r2SCAN with spin–orbit coupling gives mobile electrons in BiGaO2S (space group P4mm) a S at carrier concentration 1e+18 cm⁻³ and T = 900 K of -502 μV K⁻¹, a S at carrier concentration 1e+19 cm⁻³ and T = 900 K of -307 μV K⁻¹ and a S at carrier concentration 1e+20 cm⁻³ and T = 900 K of -137 μV K⁻¹.
r2SCAN with spin–orbit coupling gives mobile electrons in SrSe2 (space group I4/mcm) (remark: The undoped crystal's own electrons and holes change the coefficient by 10 μV/K or more up to 10¹⁸ per cm³ at 900 K, and the second set's often at heavier doping and lower temperature too. Those values hang on the gap, and on giving electrons and holes the same relaxation time. r2SCAN usually makes a gap too narrow. HSE06 gives these bands a gap of 1.47 eV) a S at carrier concentration 1e+18 cm⁻³ and T = 900 K of -583 μV K⁻¹, a S at carrier concentration 1e+19 cm⁻³ and T = 900 K of -556 μV K⁻¹, a S at carrier concentration 1e+20 cm⁻³ and T = 900 K of -362 μV K⁻¹ and a S at carrier concentration 1e+21 cm⁻³ and T = 900 K of -181 μV K⁻¹.
r2SCAN+rVV10 gives WSe2 (space group P63mc) a F_vib(50 K) of 35 meV atom⁻¹, a F_vib(100 K) of 32 meV atom⁻¹, a F_vib(200 K) of 16 meV atom⁻¹, a F_vib(298 K) of -11 meV atom⁻¹, a F_vib(600 K) of -136 meV atom⁻¹ and a F_vib(1000 K) of -360 meV atom⁻¹.
r2SCAN with spin–orbit coupling gives electrons in BaSr2MgSi2O8 (space group P-3m1) a maximum power factor divided by relaxation time at 600 K with a Seebeck coefficient magnitude of at least 100 μV/K of 7.6 ×10¹⁰ W/(m K² s) and a maximum power factor divided by relaxation time at 900 K with a Seebeck coefficient magnitude of at least 100 μV/K of 16 ×10¹⁰ W/(m K² s).
r2SCAN with spin–orbit coupling gives mobile electrons in Ca3Si3O8(OH)2 (space group P-1) a maximum S²σ/τ at 300 K of 2.9 ×10¹⁰ W/(m K² s), a maximum S²σ/τ at 600 K of 7.9 ×10¹⁰ W/(m K² s) and a maximum S²σ/τ at 900 K of 14 ×10¹⁰ W/(m K² s).
r2SCAN with spin–orbit coupling gives electrons in Ba3HfSn2O9 (space group P-3m1) a S at carrier concentration 1e+18 cm⁻³ and T = 300 K of -347 μV K⁻¹, a S at carrier concentration 1e+19 cm⁻³ and T = 300 K of -164 μV K⁻¹ and a S at carrier concentration 1e+20 cm⁻³ and T = 300 K of -46 μV K⁻¹.
DFT (r2SCAN) predicts that CdO (space group P63/mmc) has an average frequency weighted by the Cd partial VDOS of 128 cm⁻¹ and an average frequency weighted by the O partial VDOS of 360 cm⁻¹.
PBEsol with spin–orbit coupling predicts that Sc5Bi4Se (space group I4/mmm) has an energy below which phonons contribute half of the electrical resistivity at 77 K of 8.7 meV.
r2SCAN with spin–orbit coupling gives p-type carriers in wolframite-type GaTaO4 a maximum S²σ/τ at 300 K of 32 ×10¹⁰ W/(m K² s), a maximum S²σ/τ at 600 K of 45 ×10¹⁰ W/(m K² s) and a maximum S²σ/τ at 900 K of 46 ×10¹⁰ W/(m K² s).
r2SCAN with spin–orbit coupling gives p-type carriers in vacancy-ordered double perovskite Cs2HfI6 a maximum power factor divided by relaxation time at 300 K with a Seebeck coefficient magnitude of at least 100 μV/K of 19 ×10¹⁰ W/(m K² s).
DFT (r2SCAN) predicts that Mg2TeO5 (space group C2/c) has an RMS atomic displacement (O, a axis, 298 K) of 0.078 Å, a square root of the b-axis mean-square displacement of O at 298 K of 0.071 Å and an rms vibrational amplitude of oxygen in the c direction at 298 K of 0.079 Å.
r2SCAN+rVV10 predicts that BaCuCrTe3 (space group P21/m) (at 600 K) has a phonon frequency at 50% of cumulative κ_lat (grain size 100 nm) of 38 cm⁻¹ and a phonon frequency at 90% of cumulative κ_lat (grain size 100 nm) of 89 cm⁻¹.
DFT (r2SCAN) predicts that the inner-shell 2p electrons of Ti atoms in Ti8C5 (space group R-3m) (reference: titanium, in space group 194) has a binding energy relative to the Fermi level of 453.89 eV, a binding energy shift ΔE_B of 0.09 eV, an initial-state contribution to the binding energy shift of -0.19 eV and a screening contribution to the core-level shift of 0.27 eV.
r2SCAN with spin–orbit coupling predicts that p-type carriers in B2 CaO has a S at carrier concentration 1e+18 cm⁻³ and T = 300 K of 602 μV K⁻¹, a S at carrier concentration 1e+19 cm⁻³ and T = 300 K of 404 μV K⁻¹, a S at carrier concentration 1e+20 cm⁻³ and T = 300 K of 214 μV K⁻¹ and a S at carrier concentration 1e+21 cm⁻³ and T = 300 K of 73 μV K⁻¹.
r2SCAN with spin–orbit coupling predicts that p-type carriers in AgCu2PS4 (space group Pmn21) has a maximum S²σ/τ at 300 K of 6.1 ×10¹⁰ W/(m K² s), a maximum S²σ/τ at 600 K of 20 ×10¹⁰ W/(m K² s) and a maximum S²σ/τ at 900 K of 32 ×10¹⁰ W/(m K² s).
HSE06 with spin–orbit coupling predicts that mobile electrons in triclinic Sn2P2O7 has a S at carrier concentration 1e+18 cm⁻³ and T = 600 K of -566 μV K⁻¹, a S at carrier concentration 1e+19 cm⁻³ and T = 600 K of -369 μV K⁻¹, a S at carrier concentration 1e+20 cm⁻³ and T = 600 K of -180 μV K⁻¹ and a S at carrier concentration 1e+21 cm⁻³ and T = 600 K of -20 μV K⁻¹.